Calculated properties

[PBEsol] monoclinic intermetallic Cu3Co4Ag (space group Cm, monoclinic), in the Ir3Co4Ag lattice: mean nearest-neighbour distance = 2.488 angstrom, ⟨dNN⟩ (Cu site, 12-fold coordination) = 2.654 angstrom
[PBEsol] wurtzite-derived Zn2PN3, uniaxial strain ∥ [100]: +2.4%: V/N = 10.5 Å³ per atom
[PBEsol+D3(BJ)] hexagonal BiF3 (bismuth fluoride) (space group P63/mmc, hexagonal), at a pressure of 5 GPa: calculated minimum direct band gap = 5.388 eV
[PBEsol] tetragonal Na3PO4 (space group I-42m, tetragonal): V/N = 13.6 Å³ per atom
[PET-OMat-S (machine-learned potential)] tetragonal intermetallic NbIrCoAl (space group P42/mmc, tetragonal): bulk modulus K = 191 GPa
[PBEsol] tetragonal PbMoO4 (lead molybdenum oxide) (space group I41/a, tetragonal), at a pressure of 16 GPa: calculated energy gap = 1.50 eV
[HSE06] orthorhombic SrMoO3 (strontium molybdenum oxide) (space group Imma, orthorhombic): calculated energy gap = 0.00 eV
[HSE12s] orthorhombic Zn3PbS2Se2 (space group Pmm2, orthorhombic) (remark: doubtful): harmonic mean of the directional hole effective masses = 0.409 m₀
[PBEsol] Fe12Al3Ga (space group Imm2), spins ferromagnetic: V/N = 11.6 Å³ per atom
[r2SCAN+SOC] monoclinic Pt2Ti2SiGe (space group P21/m, monoclinic), at a pressure of 8 GPa (remark: doubtful: the average over energy may be far from the value at the Fermi level itself, and can even change the other way): electronic density of states near the Fermi level (within about 0.4 eV) = 0.370 states/eV per atom
[HSE06] orthorhombic Ti3SiGe (space group Cmcm, orthorhombic): V/N = 16.3 Å³ per atom
[MACE-MPA-0 (machine-learned potential)] tetragonal intermetallic TaMoCo5Ru (space group P4/mmm, tetragonal) (remark: without LO-TO splitting): highest phonon wavenumber at q = 0 (without LO–TO splitting) = 242 1/cm
[LDA] trigonal Ga3B2SbN3As3 (space group P31m, trigonal), at a pressure of 4.5 GPa: electronic density of states near the Fermi level (within about 0.4 eV) = 0.205 states/eV per atom
[PET-OMat-S+D3(BJ) (machine-learned potential)] monoclinic SnZrBr6 (tin zirconium bromide) (space group C2/m, monoclinic): V/N = 32.9 Å³ per atom
[r²SCAN] tetragonal intermetallic IrCuMgGa (space group I-4m2, tetragonal): V/N = 14.0 Å³ per atom
[PBEsol] mu-Ni6Nb7, uniaxial strain ∥ [1-100]: -1%: electronic density of states near the Fermi level (within about 0.4 eV) = 1.002 states/eV per atom, ΔE vs. the undeformed cell = 1.311 meV per atom, uniaxial stress (tension positive) = -2.723 GPa